DFT results

Compound, Space group, Theory, Remark, Bulk Sharvin conductance per unit area in the [001] direction at 300 K [×10¹⁵ S/m²]
PtAl2, Fm-3m, RPBE on rescaled r²SCAN geometries, not checked against measurements, 0.899